First-principles data

| Compound | Case | Theory | Result |
|---|---|---|---|
| gaseous MoCpMe(CO)3 | name: tricarbonyl(cyclopentadienyl)(methyl)molybdenum | ωB97M-V//ωB97X-D3(BJ) | Mo-centred 4d character of the orbital holding the additional electron in the structurally rearranged anion 53 %; C-centred 2p character of the orbital holding the additional electron in the structurally rearranged anion 27 %; O-centred 2p character of the orbital holding the additional electron in the structurally rearranged anion 13 %; r_rms of the excess-electron orbital (rearranged anion) 1.8 Å |
| gaseous MoH2Cl4 | name: tetrachlorodihydridomolybdenum | ωB97M-V//ωB97X-D3(BJ) | Mo-centred 4d character of the orbital holding the additional electron in the structurally rearranged anion 70 %; Cl-centred 3p character of the orbital holding the additional electron in the structurally rearranged anion 22 %; H-centred 1s character of the orbital holding the additional electron in the structurally rearranged anion 6 %; r_rms of the excess-electron orbital (rearranged anion) 1.6 Å |